First-principles data

WO₂Cl₂ + H₂ → WH(O)(OH)Cl₂ (addition, gas phase) by PBE0-D3(BJ)//ωB97X-D3(BJ) (remark: not checked against measurements) → enthalpy of reaction at 298 K 31.7 kJ mol⁻¹
gas-phase reaction VO(NMe2)3 → V(O)H(NMe2)2 + MeN=CH2 by CCSD(T)//PBE0-D3(BJ) (remark: not checked against measurements) → reaction enthalpy at 298 K 171.7 kJ mol⁻¹
gas-phase reaction TaCl4(OiPr) → TaCl4(OH) + propene by ωB97M(2)//PBE0-D3(BJ) (remark: not checked against measurements) → reaction enthalpy at 298 K 98.0 kJ mol⁻¹
gas-phase reaction Al(dmap)(CH3)2 → Al(CH3NCH2CH(CH3)O)(CH3)2 + CH3, dmap: 1-dimethylamino-2-propoxide by ωB97M(2)//PBE0-D3(BJ) (remark: not checked against measurements) → reaction enthalpy at 298 K 337.4 kJ mol⁻¹
gas-phase abstraction Ru(C2H5)Cp(CO)2 + CH3 → Ru(C2H4)Cp(CO)2 + CH4 by PBE0-D3(BJ)//ωB97X-D3(BJ) (remark: the same calculation in ωB97M-V missed its lab check on transition metals' reaction enthalpies) → enthalpy of reaction at 298 K -58.7 kJ mol⁻¹
gas-phase reaction (CH3)3CNH2 → CH3C(CH3)CH3 + NH2 by PBE0-D3(BJ) (remark: not checked against measurements) → reaction enthalpy at 298 K 337.3 kJ mol⁻¹, reaction entropy at 298 K and 1 bar 184 J/(mol K)
the gas-phase silylation SiCl4 + SiHCl3 → Si2Cl6 + HCl by PW6B95-D3(BJ)//ωB97X-D3(BJ) (remark: not checked against measurements) → enthalpy of reaction at 298 K 87.1 kJ mol⁻¹
gas-phase reaction RuOF4 → RuOF3 + F by RPBE//PBE0-D3(BJ) (remark: not checked against measurements) → reaction enthalpy at 298 K 306.2 kJ mol⁻¹
gas-phase reaction CH3CHCHN(CH3)CH3 → CH3N(CH3)CHCHCH2 + H by RPBE//PBE0-D3(BJ) (remark: not checked against measurements) → reaction enthalpy at 298 K 320.4 kJ mol⁻¹
the gas-phase ligand exchange TaF5 + BH3 → TaHF4 + BH2F by CCSD(T)//ωB97X-D3(BJ) (remark: not checked against measurements) → enthalpy of reaction at 298 K 24.5 kJ mol⁻¹
gas-phase reaction SiI3CH3 → CH3 + SiI3 by r2SCAN-D4//PBE0-D3(BJ) (remark: not checked against measurements) → reaction enthalpy at 298 K 320.2 kJ mol⁻¹
gas-phase silyl group transfer between SnCl₂ and Si₂H₆ producing Sn(SiH₃)Cl and SiH₃Cl by r2SCAN-D4//ωB97X-D3(BJ) (remark: not checked against measurements) → enthalpy of reaction at 298 K 52.3 kJ mol⁻¹
gas-phase reaction CH3C(CH2)NCH2 → CH2CCH2 + CH2NH by ωB97M(2)//PBE0-D3(BJ) (remark: not checked against measurements) → reaction enthalpy at 298 K 148.1 kJ mol⁻¹
gas-phase reaction CH3NCNCH3 → CH3NCN + CH3 by ωB97M(2)//PBE0-D3(BJ) → reaction enthalpy at 298 K 295.1 kJ mol⁻¹
the gas-phase reaction Al(CH3CH(CH2)CH3)2(CH2CHCH2) → AlH(CH3CH(CH2)CH3)(CH2CHCH2) + CH3C(CH2)CH3 by optB88-vdW//PBE0-D3(BJ) (remark: the same calculation in ωB97M-V missed its lab check) → reaction enthalpy at 298 K 90.4 kJ mol⁻¹
gas-phase ligand-exchange reaction SiHCl₃ + BCl₃ → SiCl₄ + BHCl₂ by ωB97M-V//ωB97X-D3(BJ) (remark: not checked against measurements) → enthalpy of reaction at 298 K -14.5 kJ mol⁻¹, reaction free energy ΔG at 100 °C and 1 bar -12.8 kJ mol⁻¹, reaction free energy ΔG at 200 °C and 1 bar -12.3 kJ mol⁻¹, reaction free energy ΔG at 300 °C and 1 bar -11.7 kJ mol⁻¹, reaction free energy ΔG at 400 °C and 1 bar -11.2 kJ mol⁻¹
gas-phase reaction Al(N(CH3)2)(CH3)2 → Al(CH3) + N(CH3)3 by optB88-vdW//PBE0-D3(BJ) (remark: not checked against measurements) → reaction enthalpy at 298 K 247.2 kJ mol⁻¹
gas-phase ligand-exchange reaction MoF₅ + Al(CH₃)₃ → Mo(CH₃)F₄ + Al(CH₃)₂F by CCSD(T)//ωB97X-D3(BJ) (remark: not checked against measurements) → enthalpy of reaction at 298 K -133.1 kJ mol⁻¹
gas-phase oxidative addition Mo(CH2CHCH2)Cp(CO) + CH3OH → MoH(CH2CHCH2)(CH3O)Cp(CO) by ωB97M-V//ωB97X-D3(BJ) (remark: this method missed its lab check on transition metals' reaction enthalpies) → enthalpy of reaction at 298 K -51.5 kJ mol⁻¹, reaction free energy ΔG at 100 °C and 1 bar 17.9 kJ mol⁻¹, reaction free energy ΔG at 200 °C and 1 bar 36.4 kJ mol⁻¹, reaction free energy ΔG at 300 °C and 1 bar 54.7 kJ mol⁻¹, reaction free energy ΔG at 400 °C and 1 bar 72.8 kJ mol⁻¹
gas-phase reaction AlH(CH3)Cl → AlHCl + CH3 by CCSD(T)//PBE0-D3(BJ) (remark: not checked against measurements) → reaction enthalpy at 298 K 345.0 kJ mol⁻¹
gas-phase ligand exchange Ti(CH3CH(CH3)O)4 + AlH3 → TiH(CH3CH(CH3)O)3 + AlH2(CH3CH(CH3)O) by ωB97M-V//ωB97X-D3(BJ) (remark: not checked against measurements) → enthalpy of reaction at 298 K 6.5 kJ mol⁻¹, reaction free energy ΔG at 100 °C and 1 bar -11.0 kJ mol⁻¹, reaction free energy ΔG at 200 °C and 1 bar -16.2 kJ mol⁻¹, reaction free energy ΔG at 300 °C and 1 bar -21.6 kJ mol⁻¹, reaction free energy ΔG at 400 °C and 1 bar -27.1 kJ mol⁻¹
gas-phase reaction SiF3(NHEt) → SiF3(NH2) + C2H4 by r2SCAN-D4//PBE0-D3(BJ) (remark: not checked against measurements) → reaction enthalpy at 298 K 70.6 kJ mol⁻¹
gas-phase reaction Ni(iPr-dad)2 → Ni(CH3CH(CH3)NCHCHNCHCH3)(iPr-dad) + CH3, iPr-dad: 1,4-diisopropyl-1,4-diazabutadiene by r2SCAN-D4//PBE0-D3(BJ) (remark: not checked against measurements; a ground state's spin is unsure) → reaction enthalpy at 298 K 201.4 kJ mol⁻¹
gas-phase reaction SiI3N(CH3)2 → SiIN(CH3)2 + I2 by RPBE//PBE0-D3(BJ) (remark: not checked against measurements) → reaction enthalpy at 298 K 207.1 kJ mol⁻¹